quartz (silicon(IV) oxide) [P3221, No. 154], defect pair of H in an interstitial position and C incorporated on the O sublattice, charge -1, atom: O with 2 Si at 1.59 to 1.66 Å, 2.9 Å from the defect / r2SCAN / Bader charge of O (ground state) -1.62 e / change in the Bader charge of O (from the perfect crystal) 0.00 e
gaseous Fe(CO)4(NH3), name: amminetetracarbonyliron / binary-encounter-Bethe (BEB) theory on Hartree-Fock orbitals with an ωB97M-V threshold (remark: not checked against measurements; its ionization threshold is unsure; Hartree-Fock's electronic state may differ from DFT's) / peak total electron-impact ionization cross section 16.6 Å² / electron energy at the peak of the ionization cross section 100 eV
low-density amorphous InGaZnO4 (5.53 g/cm³), Ga atom (bonded to 4 O; 3.64 Å from the defect) at interstitial H (charge -1; as H on metal; nearest metals Zn at 1.6 Å, Zn at 1.7 Å, In at 2.3 Å, Ga at 3.3 Å and Zn at 3.5 Å) / HSE06 on r2SCAN geometries (remark: such values missed their lab check; a learned potential made the glass; usually not the lowest form at this charge) / quadrupole coupling C_Q of ⁷¹Ga 15.2 MHz
WCl5 on clean MgO(100), coverage 0.71 per nm², intact / ωB97M-V//r2SCAN+rVV10 (remark: not checked against measurements; a bond of the surface opens) / adsorption energy (negative if bound) -3.19 eV
an O vacancy with added 2 H near the interface of amorphous Al2O3 on amorphous InGaZnO4, 2.0 Å into the amorphous Al2O3 from interface 2 / HSE06 (remark: one site in one model; a lower structure may be missing; the passivant doesn't stay bonded at the defect; includes a wider rearrangement of the stack; an unsure charge correction; its depth differs with its charge; not checked against measurements) / binding energy (positive if bound) relative to 2 free H atoms (Fermi level at the VBM of amorphous InGaZnO4) 10.12 eV / binding energy (positive if bound) relative to 2 free H atoms (Fermi level at mid-gap of amorphous InGaZnO4) 7.50 eV / binding energy (positive if bound) relative to 2 free H atoms (Fermi level at the CBM of amorphous InGaZnO4) 4.88 eV
polar orthorhombic (Pca21) Hf0.5Zr0.5O2 with V on 12.5% of the cation sites and N on 6.25% of the anion sites, stress-free, one quasi-random Hf14Zr14V4O60N4 cell / r2SCAN (remark: not checked against measurements; the polar phase is strongly distorted) / mean optical permittivity 5.21
oxygen vacancy (V_O) in amorphous indium gallium oxide with In:Ga = 1:2, 180-atom sample no. 2, Fermi level at the conduction band minimum, against ½O2 / HSE06 (relaxed in HSE06) (remark: a learned potential made the glass; not checked against measurements) / formation energy at the most stable site (charge 0) 2.45 eV
tricarbonyl(2,3-dimethylbutadiene)ruthenium adsorbed on amorphous Al2O3 with 7.2 OH per nm², coverage 0.90 per nm², intact / r2SCAN+rVV10 (remark: one small patch, and a learned potential made the glass; the surface is metastable, as it has a lower form) / deformation energy of the surface 0.10 eV / deformation energy of the adsorbate 0.06 eV / interaction energy of the deformed adsorbate and surface -1.11 eV / nonlocal dispersion term of the adsorption energy -0.53 eV
an O vacancy near the interface of amorphous Al2O3 on amorphous SiO2, 2.1 Å into the amorphous Al2O3 from interface 2, at a site bonded to 3 Al / TASK (remark: one site in one model; the same calculation in HSE06 missed its lab check) / transition level above valence band of amorphous Al2O3 (0/-2) 4.68 eV
the second transition state in the aqueous cleavage of the Sn-O bond of Sn(OH)3-OZn(OH)(H2O)2 (a cluster model of an oxide of In, Ga, Zn or Sn, such as IGZO or ITO) by H3PO4, 3 further explicit waters, etchant at 1 mol/L, a path on which the metal first binds the new group; at this point: H transfer / B3LYP-D4/C-PCM / Sn-O distance (bond to the leaving group) 2.313 Å / magnitude of the imaginary frequency 415 cm-1
gaseous Ir(PH3)⁻, anion of: (phosphine)iridium / ωB97M-V//ωB97X-D3(BJ) (remark: a ground state's spin is unsure) / ground-state spin multiplicity 3
zinc-blende SiGe, defect pair of O in an interstitial position and B incorporated on the Si sublattice, an ordered alloy, charge -1 / r2SCAN (remark: such values missed their lab check; one k-point can split like atoms by about 0.3 eV) / initial-state Ge 2p binding-energy shift from the perfect crystal (one atom 1.0 Å from the defect's centre) -0.37 eV / initial-state Si 2p binding-energy shift from the perfect crystal (one atom 2.8 Å from the defect's centre) -0.26 eV / initial-state Ge 2p binding-energy shift from the perfect crystal (one atom 2.8 Å from the defect's centre) -0.27 eV / initial-state Ge 2p binding-energy shift from the perfect crystal (one atom 2.9 Å from the defect's centre) -0.27 eV / initial-state Si 2p binding-energy shift from the perfect crystal (one atom 3.0 Å from the defect's centre) -0.42 eV / initial-state Si 2p binding-energy shift from the perfect crystal (one atom 3.1 Å from the defect's centre) -0.42 eV